{"formula": "gaseous Fe(CO)5⁻", "case": "doublet, anion of: pentacarbonyliron", "xc": "ωB97X-D3(BJ)", "minimum center–ligand bond length r(Fe–C) [Å]": 1.772, "longest Fe–C distance from the central atom to a ligand [Å]": 2.136, "θ_min(C–Fe–C) [°]": 84, "θ_max(C–Fe–C) [°]": 176}
{"formula": "gaseous Fe(CO)4(OH2)⁺", "case": "doublet, cation of: aquatetracarbonyliron", "xc": "ωB97X-D3(BJ)", "minimum center–ligand bond length r(Fe–C) [Å]": 1.846, "longest Fe–C distance from the central atom to a ligand [Å]": 1.946, "distance from central Fe to ligand O [Å]": 2.065, "θ_min(C–Fe–C) [°]": 88, "θ_max(C–Fe–C) [°]": 172, "smallest ∠(C–Fe–O) [°]": 90}
{"formula": "gaseous FeCpEt(CO)⁺", "case": "doublet, cation of: carbonyl(cyclopentadienyl)(ethyl)iron", "xc": "ωB97X-D3(BJ)", "minimum center–ligand bond length r(Fe–C) [Å]": 1.856, "longest Fe–C distance from the central atom to a ligand [Å]": 2.146, "C–Fe–C angle [°]": 86, "θ_min(C–Fe–Cp) [°]": 125, "widest C-Fe-Cp bond angle [°]": 126}
{"formula": "gaseous FeCpCl(CO)⁺", "case": "quartet, cation of: carbonylchloro(cyclopentadienyl)iron", "xc": "ωB97X-D3(BJ)", "minimum center–ligand bond length r(Fe–C) [Å]": 2.002, "longest Fe–C distance from the central atom to a ligand [Å]": 2.224, "Fe–Cl interatomic distance [Å]": 2.082, "C–Fe–Cl valence angle [°]": 101, "C–Fe–Cp bond angle [°]": 121, "Cl–Fe–Cp bond angle [°]": 138}
{"formula": "gaseous Fe(CO)4(NH3)⁺", "case": "doublet, cation of: amminetetracarbonyliron", "xc": "ωB97X-D3(BJ)", "minimum center–ligand bond length r(Fe–C) [Å]": 1.853, "longest Fe–C distance from the central atom to a ligand [Å]": 1.936, "Fe–N interatomic distance [Å]": 2.071, "θ_min(C–Fe–C) [°]": 89, "θ_max(C–Fe–C) [°]": 169, "smallest ∠(C–Fe–N) [°]": 90}
{"formula": "gaseous FeCpH(CO)⁻", "case": "doublet, anion of: carbonyl(cyclopentadienyl)hydridoiron", "xc": "ωB97X-D3(BJ)", "minimum center–ligand bond length r(Fe–C) [Å]": 1.709, "longest Fe–C distance from the central atom to a ligand [Å]": 2.216, "distance from central Fe to ligand H [Å]": 1.569, "C–Fe–Cp bond angle [°]": 138, "C–Fe–H valence angle [°]": 88, "Cnt–Fe–H angle (Cnt = cyclopentadienyl centroid) [°]": 132}
{"formula": "gaseous Fe(C6H6)(chd)", "case": "chd: 1,3-cyclohexadiene", "xc": "PBE0-D3(BJ)", "shortest Fe-C distance, centre to ligand [Å]": 1.986, "maximum centre–ligand Fe–C bond distance [Å]": 2.078, "IAO partial charge of the central Fe atom [e]": 0.73, "net atomic charge of the central iron atom by Bader partitioning [e]": 0.74}
{"formula": "gaseous Fe(C4H6)(CO)⁺", "case": "quartet, cation of: (butadiene)(carbonyl)iron", "xc": "ωB97X-D3(BJ)", "minimum center–ligand bond length r(Fe–C) [Å]": 1.956, "longest Fe–C distance from the central atom to a ligand [Å]": 2.270, "C-Fe-C4H6 angle [degrees]": 151}
{"formula": "gaseous Fe(C2H4)(CO)4⁺", "case": "doublet, cation of: tetracarbonyl(ethylene)iron", "xc": "ωB97X-D3(BJ)", "minimum center–ligand bond length r(Fe–C) [Å]": 1.881, "longest Fe–C distance from the central atom to a ligand [Å]": 2.333, "θ_min(C–Fe–C) [°]": 90, "θ_max(C–Fe–C) [°]": 174, "smallest C-Fe-C2H4 angle [degrees]": 89, "largest C-Fe-C2H4 angle [degrees]": 158}
{"formula": "gaseous Fe(dmp)3", "case": "dmp: 3-dimethylaminopropyl", "xc": "PBE0-D3(BJ)", "remark": "a ground state's spin is unsure", "shortest Fe-C distance, centre to ligand [Å]": 2.012, "maximum centre–ligand Fe–C bond distance [Å]": 2.058, "shortest Fe-N distance, centre to ligand [Å]": 2.238, "maximum centre–ligand Fe–N bond distance [Å]": 2.934, "IAO partial charge of the central Fe atom [e]": 1.24, "net atomic charge of the central iron atom by Bader partitioning [e]": 1.20}
{"formula": "gaseous FeCp(CO)2", "case": "name: dicarbonyl(cyclopentadienyl)iron", "xc": "ωB97X-D3(BJ)", "minimum center–ligand bond length r(Fe–C) [Å]": 1.780, "longest Fe–C distance from the central atom to a ligand [Å]": 2.144, "C–Fe–C angle [°]": 95, "C–Fe–Cp bond angle [°]": 129}
{"formula": "gaseous Fe(CO)4(NH3)", "case": "name: amminetetracarbonyliron", "xc": "ωB97X-D3(BJ)", "minimum center–ligand bond length r(Fe–C) [Å]": 1.782, "longest Fe–C distance from the central atom to a ligand [Å]": 1.808, "Fe–N interatomic distance [Å]": 2.089, "θ_min(C–Fe–C) [°]": 91, "θ_max(C–Fe–C) [°]": 120, "smallest ∠(C–Fe–N) [°]": 89}
{"formula": "gaseous Fe(dmbd)(CO)2", "case": "name: dicarbonyl(2,3-dimethylbutadiene)iron", "xc": "ωB97X-D3(BJ)", "remark": "a ground state's spin is unsure", "minimum center–ligand bond length r(Fe–C) [Å]": 1.839, "longest Fe–C distance from the central atom to a ligand [Å]": 2.114, "C–Fe–C angle [°]": 116, "smallest C-Fe-dmbd angle [degrees]": 114, "largest C-Fe-dmbd angle [degrees]": 130}